Simulation summary

* a free-standing (211) film of 3 cation layers cut from antipolar orthorhombic (Pbca) HfO2, indexed on a 10.0 × 5.2 × 5.0 Å cell, bare: r²SCAN+rVV10 (remark: not checked against measurements) effective coordination number in cation layer 1 (counted from the surface, mean of both faces) 5.7, effective coordination number in cation layer 2 (counted from the surface, mean of both faces) 6.8
* unsupported (100) nanosheet comprising 6 cationic layers of antipolar Pbca-ZrO₂, indexing cell: 10.1 × 5.3 × 5.1 Å, surface substitution: O → 2 Cl, count on each face: 1 per 27 Å² cell: r²SCAN+rVV10 (remark: not checked against measurements) effective coordination number in cation layer 1 (counted from the surface, mean of both faces) 6.2, effective coordination number in cation layer 2 (counted from the surface, mean of both faces) 6.8, effective coordination number in cation layer 3 (counted from the surface, mean of both faces) 6.8